Computed values

compound & symmetry & system & method & result \\
\hline
KAgO & P4/nmm & - & DFT (PBEsol) & formation energy per atom -0.5 eV per atom \\
Hf5Ta3V4 & I4mm & - & DFT (PBEsol) & formation energy per atom 0.1 eV per atom \\
Zn3Si & Cmmm & fixed Cu3Si cell & DFT (LDA) & calculated VBM–CBM gap 0.0 eV \\
NbVCN & P4/nmm & - & hybrid DFT (HSE06) & calculated VBM–CBM gap 0.0 eV \\
AlInSe3 & Cc & - & DFT (r2SCAN) & highest Γ-point phonon frequency of the simulation cell 398.2 cm^-1 \\
Al3Ba2Ge & P-6m2 & - & SevenNet-0 (machine-learned potential) & formation energy per atom -0.4 eV per atom \\
Ti3Sc & P63/mmc & - & DFT (r2SCAN) & electronic DOS in a window of about ±0.2 eV centered on the Fermi energy 0.938 states/eV per atom \\
ZrWS2Se2 & P3m1 & - & r2SCAN+rVV10 & lattice constant a 3.422 angstrom; c lattice constant 12.72 angstrom; mass density 6.398 g cm⁻³; average nearest-neighbor distance 2.533 angstrom; minimum distance from Se to its nearest neighbors 2.567 angstrom; maximum first-shell Se–neighbour separation r_max 2.659 angstrom \\